Calculated properties

AlLa2CaN [#123] by r2SCAN+rVV10 → real part ε1 of the complex permittivity for 633 nm light 4.7, ε2 at 633 nm 17
GaIrCu2 [#216] by DFT-r2SCAN → real part ε1 of the complex permittivity for 633 nm light -6.9, ε2 at 633 nm 17